First-principles data

cubic Rb$_3$SbCl$_6$ in Fm-3m, #225 by r²SCAN+rVV10 → ¹²¹Sb quadrupole coupling constant 0.00 mm/s
trigonal caesium antimony bromide (Cs$_3$Sb$_2$Br$_9$) in P-3m1, #164 by r²SCAN+rVV10 → ¹²¹Sb quadrupole coupling constant 1.74 mm/s
monoclinic antimony orthophosphate (SbPO$_4$) in P2$_1$/m, #11 by r²SCAN+rVV10 → ¹²¹Sb quadrupole coupling constant 15.24 mm/s
SbBr3 in R-3 by r²SCAN+rVV10 → ¹²¹Sb quadrupole coupling constant 4.28 mm/s
cubic Cs$_2$SbBr$_6$ in Fm-3m, #225 by r²SCAN+rVV10 → ¹²¹Sb quadrupole coupling constant 0.00 mm/s